With PBEsol on HSE06 geometries, we obtain for Ga on Si's site next to O on C's site in 4H-SiC (P63mc) (4H polytype, charge 0, spin 1/2, on the hexagonal site of Si and the quasi-cubic site of C, about C1 symmetry, nucleus: Si with 4 C at 1.88 to 1.90 Å, 2.88 Å from the atom with the most spin) (remark: the isotropic part lacks core polarization) an isotropic part of the ²⁹Si hyperfine tensor of -50.3 MHz and an axial component b of the ²⁹Si hyperfine tensor (A∥ = a + 2b) of -1.51 MHz. Calculations on sulfur at a substitutional site adjacent to sulfur at a substitutional site (SSi–SSi) in silicon (Si) (charge +1, spin 1/2, about D3d symmetry, nucleus: Si with 4 Si at 2.35 to 2.37 Å, 5.91 Å from the atom with the most spin, mean of 12 alike) with DD-PBE0 on HSE06 geometries (remark: probably depends on the cell's size; sensitive to the k-mesh; the isotropic part lacks core polarization) yield an isotropic part of the ²⁹Si hyperfine tensor of -10.5 MHz and an axial component b of the ²⁹Si hyperfine tensor (A∥ = a + 2b) of -0.36 MHz.